Computed values

In2TeSe, two-dimensional crystal by HSE06@PBE -> calculated bandgap energy 1.76 eV
SnAl2SrO6 (space group No. 121) by PBEsol -> calculated bandgap energy 0.89 eV
LiPt4Au2Cd (space group Pmmm), +2.4% biaxial strain in the (001) plane by r2SCAN -> calculated bandgap energy 0.00 eV
NbTaLiNaO6 (space group No. 146) by RPBE -> calculated bandgap energy 3.16 eV
B4 MgO by GW (G0W0@PBE) -> calculated bandgap energy 5.66 eV; vs experimental value: MgO (Fm-3m): band gap 7.83 eV
In3GaSe4 (space group P3m1) by HSE06@PBE -> calculated bandgap energy 0.95 eV
GeSiO4 (space group No. 8), Cm order with 75% unlike pairs by HSE06 -> calculated bandgap energy 6.01 eV
PtSn4S10 (space group No. 164), on the lattice of Sn4PtSe10 by rev-vdW-DF2 -> calculated bandgap energy 0.39 eV